Calculated properties

compound & case & theory & distance from the Cd center to the coordinated carboxyl oxygen [Å] & Cd–OH distance [Å] & shortest cadmium–water bond length [Å] & longest Cd–water bond distance [Å] \\
\hline
neutral complex [Cd(C₂H₃O₂)(OH)(H₂O)₃] in water & distorted trigonal bipyramidal, singlet, ligand bound by 1 carboxyl O; ligand, in any protonation state: acetate & B3LYP-D4/C-PCM with no outer waters & 2.224 & 2.122 & 2.364 & 2.439 \\